First-principles data

Task: estimate the r2SCAN result for copper(II) sulphide (CuS) [F-43m].
Answer: average DOS within approximately ±0.2 eV of the Fermi level 0.781 states/eV per atom and ⟨vF⟩ 5.155 10⁵ m/s

Q: What does PBE give for CsCl-type silver monochloride?
A: The maximum zone-centre phonon frequency ω_max of the modelled cell is 43.30 cm⁻¹ and the energy relative to the rock-salt phase is 139.6 meV atom⁻¹.

Q: What does PBEsol give for ordered Ge0.25Si0.75O2 [C2/m]?
A: The min. Ge–1NN distance is 1.868 angstrom and the longest Ge bond length in the first coordination shell is 1.902 angstrom.

Task: estimate the r2SCAN+rVV10 result for Re2LuSiC [Cmcm] (remark: doubtful: it includes the strain energy of another functional's geometry).
Answer: heat of formation -0.50 eV atom⁻¹